lanthanum iodide (LaI₃) (Cmcm, no. 63) by r2SCAN+rVV10 -> exfoliation energy 14.4 meV/Å², exfoliation energy 80 meV/atom, layer ionisation energy 6.30 eV, layer electron affinity 3.78 eV
Ca2Ge7O16 (P-4b2), O vacancy, site 8i at 0.0 0.38 0.25, in the growth that favours it most by r2SCAN with HSE06 band edges (remark: further charges may be stable) -> formation energy with Fermi level in mid gap 0.69 eV
beta-magnesium pyrovanadate, self-trapped hole (STH) by r2SCAN meta-GGA -> trapping energy 0.74 eV, level above valence band 1.89 eV, distortion energy 1.15 eV
(010)-oriented KCr₅S₈ surface (C2/m, no. 12), KCr₅S₈-terminated, with KCr₅S₈ beneath, from the bulk band edges by HSE06 hybrid DFT -> ionization energy 5.8 eV
alpha-lithium oxide, substitutional Cu on the Li site, Δμ at the growth limit of lowest defect ΔHf by r2SCAN with HSE06 band edges -> formation energy with Fermi level in mid gap 1.23 eV
AgCd₂GaSe₄ (I4̄2m, no. 121), substitutional F on the Se site, Δμ at the growth limit of lowest defect ΔHf by r2SCAN+rVV10 with HSE06 band edges -> formation energy with Fermi level at valence band top (charge +1) 0.65 eV, formation energy with Fermi level at valence band top (charge -1) 3.15 eV
(010)-oriented MnTiSb₂O₈ surface (Cmmm, no. 65), terminated by 2 O, with MnTiSb₂O₄ beneath by r2SCAN+U -> moment within spheres of topmost atoms (Mn) 4.18 μB
Cd2TeSe (I-42d), Se on Cd's site by r2SCAN+rVV10 with HSE06 band edges (remark: further charges may be stable) -> emission width at 300 K (electron capture at charge +1) 0.39 eV
La₄Rh₃ (I4̄3d, no. 220), Mn at infinite dilution by r2SCAN meta-GGA (remark: it replaces La) -> heat of solution at saturation 0.96 eV, change of volume -16.4 Å³ per solute atom, solute moment 4.2 μB
gallium nitride (GaN), defect pair of substitutional Sn on the Ga site and substitutional S on the N site by HSE06 hybrid DFT -> binding energy (positive if they attract) (S_N(+1) + Sn_Ga(+1) → S_N–Sn_Ga(+2)) -0.90 eV, binding energy (positive if they attract) (S_N(+1) + Sn_Ga(+1) + e⁻ → S_N–Sn_Ga(+1)) -0.75 eV
Ca₃SnTe₄ (P4/mmm, no. 123), Te vacancy, 1d site at (0.5, 0.5, 0.5) by r2SCAN+rVV10 with HSE06 band edges -> unpaired electrons (charge +2) 0.00, unpaired electrons (charge +1) 1, unpaired electrons (charge 0) 0.00, unpaired electrons (charge -1) 1, unpaired electrons (charge -2) 0.00
tetragonal potassium hydrogen difluoride, substitutional Ba on the K site, Δμ at the growth limit of lowest defect ΔHf by r2SCAN with HSE06 band edges (remark: further charges may be stable) -> formation energy with Fermi level at valence band top (charge +1) -4.17 eV
silicon (Si), defect pair of substitutional Pt and substitutional Ga by HSE06 hybrid DFT (remark: another spin is within 0.1 eV) -> net spin moment (charge -1) 0 μB
(010)-oriented UOsB₄ surface (Cmmm, no. 65), U-terminated, with 2 B beneath by r2SCAN meta-GGA -> work function 3.1 eV
zinc rhodium oxide (ZnRh₂O₄) (Fd3̄m, no. 227), substitutional Cl on the O site by DD-RSH-CAM -> transition level above valence band (+1/0) 2.71 eV, transition level below conduction band (+1/0) 0.97 eV, transition level above valence band (0/-1) 3.48 eV, transition level below conduction band (0/-1) 0.21 eV
ZnAl₂GeN₄ (I4̄2m, no. 121), substitutional C on the N site, reservoirs: phases into which the host would decompose by r2SCAN with HSE06 band edges -> formation energy with Fermi level in mid gap 3.12 eV